## HfTi2NbC4 (P2/m)
r²SCAN results
unsigned quadrupole coupling constant (QCC) of Nb: 13.6 MHz
highest zero-field quadrupole resonance frequency of the Nb nuclei: 2.23 MHz

## cis-Pt(NH3)2Cl2
r2SCAN+rVV10 results
elastic modulus c11: 54.6 GPa
elastic modulus c12: 10.2 GPa
elastic modulus c13: 7.5 GPa
elastic modulus c22: 39.0 GPa
elastic modulus c23: 9.2 GPa
elastic modulus c33: 38.0 GPa

## Fr3IO5 (Cmcm)
r²SCAN results
computed direct band gap: 2.53 eV
bandgap calculated with spin–orbit coupling (SOC): 2.53 eV
computed minimum direct band gap with spin-orbit coupling: 2.54 eV

## Mg3FeO4 (C2/m)
HSE06 results
computed direct band gap: 3.53 eV